[harmonic transition-state theory on r2SCAN+rVV10//rev-vdW-DF2] the reaction C2H6* → C2H5* + H* on Rh(100) (remark: the same calculation in rev-vdW-DF2 missed its lab check on barriers): log10 k_fwd (s⁻¹) at 200 °C = 9.0, log10 k_fwd (s⁻¹) at 300 °C = 9.5, log10 k_fwd (s⁻¹) at 400 °C = 9.8, log10 of the reverse rate coefficient in s⁻¹ per surface site at 300 °C, for unit coverages of the reacting species = 7.3, base-10 logarithm of the reactive sticking coefficient at 300 °C = -1.1